Calculations on an In atom (bonded to 5 O; 3.30 Å from the defect) at interstitial H (charge +1; as a hydroxyl; nearest metals Ga at 2.5 Å, Zn at 2.7 Å, Zn at 2.7 Å, In at 2.8 Å and Zn at 2.8 Å) in a-InGaZnO₄ (cooling rate 3 K/ps) with r2SCAN meta-GGA (remark: not checked against measurements; a learned potential made the glass; without the cell's charged background, about 0.2 eV higher per unit of positive charge; with the core hole its sign may differ) yield an In 1s binding energy shift in the initial-state approximation, relative to the In mean in the pristine film of 0.02 eV and a change in the atom's initial-state In 1s binding energy on introducing the defect of -0.03 eV.
With r2SCAN meta-GGA, we obtain for an In atom (bonded to 5 O; to 6 O without the defect; 3.33 Å from the defect) at an O vacancy holding one H (charge +1; as H on metal; the missing O was bonded to 3 In and 1 Ga; nearest metals In at 2.0 Å, Ga at 2.0 Å, In at 2.7 Å, In at 3.3 Å and Ga at 3.6 Å) in a-In–Ga–Zn–O with cation ratio In:Ga:Zn = 2:1:1 (remark: not checked against measurements; a learned potential made the glass; without the cell's charged background, about 0.2 eV higher per unit of positive charge; with the core hole its sign may differ) an In 1s binding energy shift in the initial-state approximation, relative to the In mean in the pristine film of 0.13 eV and a change in the atom's initial-state In 1s binding energy on introducing the defect of 0.37 eV.
With r2SCAN meta-GGA, we obtain for an In atom (bonded to 5 O; to 6 O without the defect; 2.44 Å from the defect) at interstitial H (charge -1; as a hydroxyl; nearest metals In at 2.4 Å, In at 2.7 Å, In at 2.7 Å, In at 2.7 Å and In at 2.8 Å) in non-crystalline In-Zn oxide of metal composition In:Zn = 5:1 (remark: not checked against measurements; a learned potential made the glass; it may ionize in a larger cell; metals trap two of the electrons, and in HSE06 such forms are almost never as stable as charge +1; without the cell's charged background, about 0.2 eV higher per unit of positive charge; with the core hole its sign may differ) an In 1s binding energy shift in the initial-state approximation, relative to the In mean in the pristine film of 0.35 eV and a change in the atom's initial-state In 1s binding energy on introducing the defect of 0.24 eV.
Calculations on an In atom (bonded to 4 O; to 5 O without the defect; 2.25 Å from the defect) at an O vacancy (charge 0; the missing O was bonded to 3 In; nearest metals In at 1.4 Å, In at 2.1 Å, In at 2.2 Å, In at 3.2 Å and In at 3.6 Å) in amorphous In-Ga-Zn oxide (In:Ga:Zn = 10:1:1) with r2SCAN meta-GGA (remark: not checked against measurements; a learned potential made the glass; with the core hole its sign may differ) yield an In 1s binding energy shift in the initial-state approximation, relative to the In mean in the pristine film of 0.47 eV and a change in the atom's initial-state In 1s binding energy on introducing the defect of 0.65 eV.
Calculations on an In atom (bonded to 6 O; 2.71 Å from the defect) at interstitial H (charge +1; as a hydroxyl; nearest metals In at 2.5 Å, In at 2.6 Å, In at 2.7 Å, In at 2.7 Å and In at 3.0 Å) in a-In–Ga–Zn–O with cation ratio In:Ga:Zn = 5:1:3 with r2SCAN meta-GGA (remark: not checked against measurements; a learned potential made the glass; without the cell's charged background, about 0.2 eV higher per unit of positive charge; with the core hole its sign may differ) yield an In 1s binding energy shift in the initial-state approximation, relative to the In mean in the pristine film of 0.22 eV and a change in the atom's initial-state In 1s binding energy on introducing the defect of 0.18 eV.
Calculations on an In atom (bonded to 6 O; to 5 O without the defect; 2.70 Å from the defect) at an O vacancy holding two H (charge 0; as two H on metals; the missing O was bonded to 4 In; nearest metals In at 1.8 Å, In at 2.4 Å, In at 2.5 Å, In at 3.1 Å and In at 3.7 Å) in In₂O₃ with an amorphous structure with r2SCAN meta-GGA (remark: not checked against measurements; a learned potential made the glass; with the core hole its sign may differ) yield an In 1s binding energy shift in the initial-state approximation, relative to the In mean in the pristine film of -0.25 eV and a change in the atom's initial-state In 1s binding energy on introducing the defect of -0.07 eV.
With r2SCAN meta-GGA, we obtain for an In atom (neighbours O at 2.07, 2.11, 2.13, 2.21, 2.24 and 2.35 Å; nearest metal Zn at 3.06 Å; 2.6 Å from the defect) at interstitial H (charge +1; as a hydroxyl; nearest metals Zn at 2.3 Å, In at 2.6 Å, In at 2.6 Å, Zn at 2.6 Å and In at 2.9 Å) in non-crystalline In-Zn oxide of metal composition In:Zn = 2:1 (remark: not checked against measurements; a learned potential made the glass; without the cell's charged background, about 0.2 eV higher per unit of positive charge; with the core hole its sign may differ) an In 1s binding energy shift in the initial-state approximation, relative to the In mean in the pristine film of -0.30 eV and a change in the atom's initial-state In 1s binding energy on introducing the defect of -0.19 eV.
With r2SCAN meta-GGA, we obtain for an In atom (bonded to 6 O; 3.02 Å from the defect) at interstitial H (charge +1; as a hydroxyl; nearest metals Ga at 2.5 Å, Ga at 2.6 Å, In at 2.7 Å, In at 3.0 Å and In at 3.0 Å) in amorphous In-Ga oxide (In:Ga = 1:1) (remark: not checked against measurements; a learned potential made the glass; without the cell's charged background, about 0.2 eV higher per unit of positive charge; with the core hole its sign may differ) an In 1s binding energy shift in the initial-state approximation, relative to the In mean in the pristine film of 0.12 eV and a change in the atom's initial-state In 1s binding energy on introducing the defect of 0.43 eV.
Calculations on an In atom (bonded to 5 O; 3.36 Å from the defect) at an O vacancy holding two H (charge 0; as two H on metals; the missing O was bonded to 1 In and 3 Zn; nearest metals Zn at 1.9 Å, Zn at 2.1 Å, Zn at 2.2 Å, In at 2.3 Å and Zn at 3.0 Å) in non-crystalline In-Zn oxide of metal composition In:Zn = 1:3 with r2SCAN meta-GGA (remark: not checked against measurements; a learned potential made the glass; with the core hole its sign may differ) yield an In 1s binding energy shift in the initial-state approximation, relative to the In mean in the pristine film of -0.05 eV and a change in the atom's initial-state In 1s binding energy on introducing the defect of 0.01 eV.
Calculations on an In atom (bonded to 5 O; 3.00 Å from the defect) at interstitial H (charge -1; as H on metal; nearest metals In at 1.8 Å, In at 2.0 Å, Ga at 2.8 Å, In at 3.0 Å and Ga at 3.7 Å) in non-crystalline In-Ga oxide of metal composition In:Ga = 3:1 with r2SCAN meta-GGA (remark: not checked against measurements; a learned potential made the glass; usually not the lowest form at this charge; without the cell's charged background, about 0.2 eV higher per unit of positive charge; with the core hole its sign may differ) yield an In 1s binding energy shift in the initial-state approximation, relative to the In mean in the pristine film of 0.03 eV and a change in the atom's initial-state In 1s binding energy on introducing the defect of 0.07 eV.
Calculations on an In atom (bonded to 4 O and 1 H; to 4 O without the defect; 1.93 Å from the defect) at interstitial H (charge -1; as H on metal; nearest metals Zn at 1.8 Å, In at 1.9 Å, Zn at 2.9 Å, Ga at 3.0 Å and Zn at 3.2 Å) in a-In–Ga–Zn–O with cation ratio In:Ga:Zn = 1:1:2 with r2SCAN meta-GGA (remark: not checked against measurements; a learned potential made the glass; usually not the lowest form at this charge; without the cell's charged background, about 0.2 eV higher per unit of positive charge; with the core hole its sign may differ) yield an In 1s binding energy shift in the initial-state approximation, relative to the In mean in the pristine film of -0.01 eV and a change in the atom's initial-state In 1s binding energy on introducing the defect of -0.09 eV.
With r2SCAN meta-GGA, we obtain for an In atom (bonded to 5 O; to 6 O without the defect; 2.73 Å from the defect) at an O vacancy (charge +2; the missing O was bonded to 3 In and 2 Zn; nearest metals In at 2.0 Å, In at 2.4 Å, Zn at 2.5 Å, Zn at 2.7 Å and In at 2.7 Å) in amorphous In-Zn oxide (In:Zn = 1:1) (remark: not checked against measurements; a learned potential made the glass; without the cell's charged background, about 0.2 eV higher per unit of positive charge; with the core hole its sign may differ) an In 1s binding energy shift in the initial-state approximation, relative to the In mean in the pristine film of -0.28 eV and a change in the atom's initial-state In 1s binding energy on introducing the defect of -0.23 eV.
Calculations on an In atom (neighbours O at 2.05, 2.15, 2.17 and 2.30 Å; H at 1.86 Å; nearest metal Zn at 3.42 Å; 1.86 Å from the defect) at an O vacancy holding one H (charge +1; as H on metal; the missing O was bonded to 2 In and 1 Ga; nearest metals In at 2.0 Å, In at 2.2 Å, Ga at 2.9 Å, In at 3.3 Å and In at 3.9 Å) in a-In–Ga–Zn–O with cation ratio In:Ga:Zn = 4:1:1 with r2SCAN meta-GGA (remark: not checked against measurements; a learned potential made the glass; includes a lasting rearrangement of the glass; without the cell's charged background, about 0.2 eV higher per unit of positive charge; with the core hole its sign may differ) yield an In 1s binding energy shift in the initial-state approximation, relative to the In mean in the pristine film of 0.15 eV and a change in the atom's initial-state In 1s binding energy on introducing the defect of 0.32 eV.
Calculations on an In atom (bonded to 5 O; 3.09 Å from the defect) at interstitial H (charge +1; as a hydroxyl; nearest metals Zn at 2.4 Å, Zn at 2.6 Å, Zn at 2.6 Å, Zn at 2.6 Å and Zn at 2.7 Å) in non-crystalline In-Zn oxide of metal composition In:Zn = 1:2 with r2SCAN meta-GGA (remark: not checked against measurements; a learned potential made the glass; the structure isn't a minimum in HSE06; without the cell's charged background, about 0.2 eV higher per unit of positive charge; with the core hole its sign may differ) yield an In 1s binding energy shift in the initial-state approximation, relative to the In mean in the pristine film of 0.15 eV and a change in the atom's initial-state In 1s binding energy on introducing the defect of -0.08 eV.
Calculations on an In atom (bonded to 5 O; 3.96 Å from the defect) at an O vacancy holding one H (charge +1; as H on metal; the missing O was bonded to 2 In, 1 Ga and 1 Zn; nearest metals In at 2.0 Å, In at 2.2 Å, Ga at 2.3 Å, Zn at 2.9 Å and Ga at 3.3 Å) in a-In–Ga–Zn–O with cation ratio In:Ga:Zn = 3:1:2 with r2SCAN meta-GGA (remark: not checked against measurements; a learned potential made the glass; without the cell's charged background, about 0.2 eV higher per unit of positive charge; with the core hole its sign may differ) yield an In 1s binding energy shift in the initial-state approximation, relative to the In mean in the pristine film of -0.13 eV and a change in the atom's initial-state In 1s binding energy on introducing the defect of -0.08 eV.
Calculations on an In atom (bonded to 6 O; 2.95 Å from the defect) at interstitial H (charge -1; as a hydroxyl; nearest metals Zn at 2.5 Å, In at 2.7 Å, Zn at 2.7 Å, In at 3.0 Å and Ga at 3.1 Å) in a-In–Ga–Zn–O with cation ratio In:Ga:Zn = 2:2:1 with r2SCAN meta-GGA (remark: not checked against measurements; a learned potential made the glass; metals trap two of the electrons, and in HSE06 such forms are almost never as stable as charge +1; without the cell's charged background, about 0.2 eV higher per unit of positive charge; with the core hole its sign may differ) yield an In 1s binding energy shift in the initial-state approximation, relative to the In mean in the pristine film of -0.20 eV and a change in the atom's initial-state In 1s binding energy on introducing the defect of 0.28 eV.
With r2SCAN meta-GGA, we obtain for an In atom (bonded to 5 O; to 6 O without the defect; 2.76 Å from the defect) at interstitial H (charge +1; as a hydroxyl; nearest metals Zn at 2.5 Å, In at 2.7 Å, Zn at 2.7 Å, In at 2.8 Å and Zn at 2.8 Å) in a-In–Ga–Zn–O with cation ratio In:Ga:Zn = 3:1:1 (remark: not checked against measurements; a learned potential made the glass; without the cell's charged background, about 0.2 eV higher per unit of positive charge; with the core hole its sign may differ) an In 1s binding energy shift in the initial-state approximation, relative to the In mean in the pristine film of -0.06 eV and a change in the atom's initial-state In 1s binding energy on introducing the defect of -0.03 eV.
Calculations on an In atom (neighbours O at 2.05, 2.11, 2.16 and 2.19 Å; H at 1.87 Å; nearest metal Zn at 3.07 Å; 1.87 Å from the defect) at an O vacancy holding two H (charge 0; as two H on metals; the missing O was bonded to 3 In and 1 Ga; nearest metals Ga at 1.9 Å, In at 2.3 Å, In at 2.6 Å, In at 2.6 Å and Ga at 3.3 Å) in a-In–Ga–Zn–O with cation ratio In:Ga:Zn = 2:1:2 with r2SCAN meta-GGA (remark: not checked against measurements; a learned potential made the glass; with the core hole its sign may differ) yield an In 1s binding energy shift in the initial-state approximation, relative to the In mean in the pristine film of 0.06 eV and a change in the atom's initial-state In 1s binding energy on introducing the defect of -0.22 eV.